compound & space group & case & theory & remark & result \\
\hline
rutile (TiO2) & - & point defect Ag(Ti), charge 0, spin 1/2, about D2h symmetry, nucleus: Ti with 6 O at 1.92 to 2.02 Å, 2.97 Å from the atom with the most spin, mean of 2 alike & HSE06 & hardly checked against measurements for such a metal; this charge is never the stable one & A_iso(⁴⁷Ti) 0.82 MHz; dipolar hyperfine constant T for ⁴⁷Ti (A∥ = a_iso + 2T) 0.19 MHz \\
tetragonal TiSrO3 & I4/mcm, no. 140 & point defect Tc(Ti), charge -1, spin 1, about C2h symmetry, nucleus: Ti with 6 O at 1.92 to 1.99 Å, 3.9 Å from the atom with the most spin, mean of 2 alike & PBEsol on HSE06 geometries & hardly checked against measurements for such a metal; some of the distortion may be the host's own & A_iso(⁴⁷Ti) 1.64 MHz; dipolar hyperfine constant T for ⁴⁷Ti (A∥ = a_iso + 2T) -0.27 MHz \\
o-HfO2 & Pca2_1, no. 29 & Ti(Hf)-Y(Hf) complex, charge 0, spin 1/2, about C1 symmetry, nucleus: Ti with 7 O at 1.88 to 2.29 Å, part of the defect, 2.15 Å from the atom with the most spin & HSE06 & transition-metal guests' couplings missed their lab check; a lower, rearranged state exists; much of the isotropic part may be the PAW potential's error; the electron may be partly the host's own; the orbital term is left out, and may be large & A_iso(⁴⁷Ti) 3.49 MHz \\